DFT results

PBEsol ΔSCF on r2SCAN+rVV10 geometries run on fluorinated (-111) surface of monoclinic HfO2 with 18.3 F atoms per nm², surface F atom (bonded to Hf; 0.5 Å below the adsorbate-free surface's top heavy atom; one of 2 alike) beside intact adsorbed pyridine, coverage 0.76 × 10¹⁴ cm⁻² (remark: its lab check passed, but had no case like this; the surface is metastable, as it has a lower form; a bond of the surface opens) finished: core-level F 1s binding energy (from the vacuum level of the adsorbate-free surface, calibrated to one measured line) = 691.06 eV